Computed values

| Formula | Case | Method | Remark | Result |
|---|---|---|---|---|
| step in which adsorbed CH3C(O)NCH and adsorbed O react to give adsorbed CH3C(O)NC and adsorbed OH on Co(0001) | - | rev-vdW-DF2 | this method missed its lab check; a lower path, on which other bonds change too, may exist | ΔE‡ from the separately adsorbed reactants 1.43 eV |
| bare Cu(111) | reaction HfCp(NMe2)3 → C11H22HfN3* + H* (by C-H scission; HfCp(NMe2)3 = (cyclopentadienyl)tris(dimethylamido)hafnium) at a full inhibitor layer of methanesulfonic acid (bound by MeSO3H → CH3SO3* + ½ H2; 5.4 per nm²), less one molecule per cell,, 1.48 nm² cell, gas at 10 Pa | transition-state theory on rev-vdW-DF2//r2SCAN+rVV10 | not checked against measurements; an unconfirmed saddle; the inhibitors move aside, over an unknown barrier; the reference layer relaxed to a lower form; with estimated vibrations | Arrhenius parameter Ea for the rate constant from the adsorbed state at 250 °C 0.60 eV; common logarithm of the forward reaction rate coefficient (per second, from the adsorbed state) at 250 °C 6.9; log10 kr (reverse reaction, kr in s⁻¹) at 250 °C 4.1; log10 of the reaction probability per impingement at T = 250 °C -6.3 |
| reaction Ti(cyclo[CCHCHCHCH])Cl3* → TiCl3* + cyclo[CCHCHCHCH]* on Si-terminated TiSi(210) (axes b < c < a) | - | harmonic transition-state theory on r2SCAN+rVV10//rev-vdW-DF2 | the same calculation in rev-vdW-DF2 missed its lab check on barriers | log10 of the reverse rate constant in s⁻¹ at 300 °C, per site at unit coverages 10.1 |
| bare Ru(0001) surface | inhibitor layer of 2,2,6,6-tetramethyl-3,5-heptanedione (enol) (bound by Hthd → C11H19O2* + ½ H2), 1.57 nm² cell | RPBE//r2SCAN+rVV10 | r2SCAN+rVV10 missed its lab check on layers' densities and losses | reaction energy per additional molecule on increasing the coverage from 0 to 0.6 nm⁻² 1.03 eV; reaction energy per additional molecule on increasing the coverage from 0.6 to 1.3 nm⁻² 1.34 eV; reaction energy per additional molecule on increasing the coverage from 1.3 to 1.9 nm⁻² 3.47 eV; reaction energy per additional molecule on increasing the coverage from 1.9 to 2.5 nm⁻² 3.44 eV |